Simulation summary

Compound; Symmetry; Case; Functional; Remark; Change in work of separation per O solute atom vs. the undoped crystal, without surface relaxation [eV]; Critical stress σ_c for rigid cleavage, estimated at the r²SCAN peak-stress opening [GPa]; Relative change in cohesive strength vs. the pure crystal (estimated at the r2SCAN peak-stress separation) [%]
Rh; No. 225; cleavage along a (111) plane decorated with O interstitials, O coverage 4.0 atoms nm⁻² or 1 per 4 primitive 1×1 cells, no net cell charge, cleavage through a 2.19 Å interlayer gap; PBEsol on rescaled r²SCAN geometries; "not checked against measurements; may be of another magnetic state"; -2.53; 29.1; -23.0